First-principles data

formula	symmetry	theory	result	lab value
K3TaPo3Se	R3m	r2SCAN+rVV10	mean Bader charge (K) 0.80 e; mean Bader charge (Ta) 1.45 e; mean Bader charge (Po) -0.94 e; mean Bader charge (Se) -1.01 e	-
monoclinic FeNi	C2/m	DFT-r2SCAN	site moments (Fe) 2.94 μB; site moments (Ni) 0.78 μB	Fe0.5Ni0.5 (alloy, Fm-3m): ordered moment = 2.54 μB (single crystal, for Fe, 300 K, disordered, neutron scattering), ordered moment = 0.67 μB (for Ni, neutron diffraction and magnetometry)